PBEsol run on TlAgCdS₂ (space group P2/c), at the lattice parameters of KAgCdS₂ finished: reciprocal of the direction-averaged inverse hole effective mass = 0.864 mₑ
r2SCAN+rVV10 run on SnSSe (space group Ima2) (remark: doubtful) finished: reciprocal of the direction-averaged inverse hole effective mass = 0.688 mₑ
GLLB-SC run on C₃H₉ClSi (space group P2₁/m), 4 GPa finished: reciprocal of the direction-averaged inverse hole effective mass = 1.620 mₑ
r2SCAN run on La₂FeAlO₆ (space group C2/m), (001) in-plane biaxial strain of +3% (remark: doubtful) finished: reciprocal of the direction-averaged inverse hole effective mass = 1.821 mₑ